Formula, Case, Theory, net charge on each Zn atom from Hirshfeld population analysis [e], Lowest Br Hirshfeld atomic charge [e], Highest Hirshfeld charge on any Br atom [e]
gaseous [ZnBr2]2, name: zinc dibromide dimer, ωB97X-D3(BJ), 0.42, -0.29, -0.13